crystal & symmetry & case & experimental value & method & remark & result \\
\hline
PtPd$_{2}$Te$_{3}$Se$_{3}$ & R3 & two-dimensional crystal, 4 ML & - & rVV10 & - & cleaving energy 0.84 J/m2 \\
HfZrAg & P4/nmm & - & - & DFT-r2SCAN & - & mean atomic volume 20.9 Å^3/atom \\
LiSrZnF$_{6}$ & P312 & neutral lithium self-interstitial (Li$_\text{i}$), relative to the pure elements, supercell of 27 atoms & - & SOGGA11 & doubtful: it includes the strain energy of another functional's geometry & E$_{f}$ -5.10 eV \\
La4SnSbSe2 & P2/m & neutral Sb-on-Se antisite (site 2 of 2), 32-atom cell & - & DFT-HSE06 & - & D(E) averaged from about 0.4 eV below to about 0.4 eV above E$_{F}$ 0.239 states/eV per atom \\
MgRh$_{2}$Si & Cmcm & - & - & r²SCAN+rVV10 & doubtful: it includes the strain energy of another functional's geometry & formation enthalpy -0.74 eV per atom \\
BaSrLaFeO$_{6}$ & F-43m & - & - & HLE16 & not the ground state & magnetic moment per atom 0.30 μ_B/atom \\
Nb$_{3}$GaC & Cmcm & - & - & DFT-PBEsol & - & D(E) averaged from about 0.4 eV below to about 0.4 eV above E$_{F}$ 0.449 states/eV per atom \\
MgZn$_{2}$P$_{2}$(11-20) surface & P-3m1 & t$_{film}$ = 9.8 Å & - & TASK & - & IP 4.66 eV \\
Hf$_{2}$GaN & P6$_{3}$/mmc & neutral hafnium vacancy defect (Vac$_\text{Hf}$), periodic cell with 32 atoms & - & r²SCAN-L & - & D(E) averaged from about 0.4 eV below to about 0.4 eV above E$_{F}$ 0.306 states/eV per atom \\
nickel (Ni) & - & - & saturation moment per atom 0.606 μB (fcc, 0 K) & DFT-PBEsol & doubtful & magnetic moment per atom 0.60 μ_B/atom \\
Bi2SSe2 & R3m & sheet, 2 layers & - & optB86b-vdW & doubtful & IP 6.40 eV \\
Ga2Al2NP3 & Cm & (010) surface, 9.1 Å film & - & HISS & - & theoretical energy gap 2.07 eV \\
MgHg$_{3}$SeTe$_{3}$(11-20) surface & R3m & t$_{film}$ = 4.5 Å & - & PET-OMAD-S (machine-learned potential) & - & surface energy σ 0.17 J/m2 \\
Ga6AlP2As5 & Cm & Sb substituting for P (next to 1 Al and 3 Ga), 1 in 6 & - & PET-OMat-S (machine-learned potential) & - & substitution energy E$_{sub}$ 0.85 eV \\
TiTa2Nb5C4 & P3m1 & W substituting for Ti, 1 in 4 & - & DFT-PBEsol & - & D(E) averaged from about 0.4 eV below to about 0.4 eV above E$_{F}$ 0.508 states/eV per atom \\
RbMgCl3 & P63/mmc & neutral Mg vacancy, 40-atom cell & - & DFT-r2SCAN & - & net spin magnetization integrated over the cell 1.901 Bohr magnetons; max. atomic spin moment m$_{s}$ 0.272 Bohr magnetons \\
NiBiSe & - & (001)-oriented film, thickness ≈ 9 Å & - & DFT-PBEsol & - & work function Φ 4.28 eV \\
Y3Sc7 & - & (100) film, about 8 Å thick ({110} on the underlying cubic axes) & - & LDA (VWN) & - & D(E) averaged from about 0.2 eV below to about 0.2 eV above E$_{F}$ 2.050 states/eV per atom \\
LaAlGe$_{2}$ & - & (001)-oriented film, ~7 Å thick, indexed on the ordered crystal's axes, outermost Al replaced by Co & - & DFT-PBEsol & - & D(E) averaged from about 0.2 eV below to about 0.2 eV above E$_{F}$ 1.005 states/eV per atom \\
ScAgSn$_{2}$Se$_{4}$ & P2/m & neutral tin vacancy defect (Vac$_\text{Sn}$) (site 1 of 2), relative to the pure elements, supercell of 32 atoms & - & DFT-HSE06 & doubtful: it includes the strain energy of another functional's geometry & E$_{f}$ -0.53 eV \\
MgZrSb & - & (100)-oriented film, ~11 Å thick, indexed on the ordered crystal's axes, outermost Mg replaced by Zn & - & HSEsol & - & theoretical energy gap 0.00 eV \\
CsPtF6 & R-3m & (11-20) surface, 8.0 Å film & - & PET-MAD-S 1.6 (machine-learned potential) & - & surface energy σ 0.12 J/m2 \\
AuCu$_{7}$Sn$_{8}$ & P2/m & bismuth at the tin position (Bi$_\text{Sn}$) (site 3 of 3), 1 out of 16 & - & DFT-PBEsol & - & substitution energy E$_{sub}$ 0.41 eV \\
PdAu2Cu4Sn5 & P3m1 & Mn substituting for Cu (site 1 of 4), 1 in 12 & - & DFT-PBEsol & - & D(E) averaged from about 0.4 eV below to about 0.4 eV above E$_{F}$ 0.432 states/eV per atom; DOS spin polarization near E$_{F}$ -3.47 %; max. atomic spin moment m$_{s}$ 2.798 Bohr magnetons \\